Computed values

rev-vdW-DF2 predicts that freestanding 1T-ZrS2 monolayer with one Ti adatom (remark: a further charge may be stable) has a most stable charge with Fermi level in mid gap of 1 e.
rev-vdW-DF2 predicts that an adsorbed Se atom on an isolated WSe2 monolayer (2H polytype) with both in-plane lattice constants expanded by 4% has a most stable charge with Fermi level in mid gap of 0.00 e.
r2SCAN+rVV10 gives freestanding monolayer h-BN with Si substituted at the B site a most stable charge with Fermi level in mid gap of 0.00 e.
dielectric-dependent range-separated hybrid r2SCAN gives an adatom of Na on free-standing monolayer 1T-PtSe2 (remark: a charge is only barely stable) a most stable charge with Fermi level in mid gap of 1 e, a highest stable charge of 1 e and a lowest stable charge of -1 e.